DFT results

Compound & System & Method & Remark & mid-film out-of-plane polarization as a fraction of the bulk value [%] \\
\hline
(111)-oriented polar orthorhombic Hf$_{0.5}$Zr$_{0.5}$O$_{2}$ (space group Pca2_1) between short-circuited (0001)-oriented ruthenium electrodes & 6 cation planes thick, ordered alloy, hcp Ru strained to the oxide's in-plane lattice, abrupt single-domain model, P relative to fluorite (cubic), top Ru electrode with its interface plane replaced by Nb, P away from the top interface & r2SCAN+rVV10 & not checked against measurements & 136 \\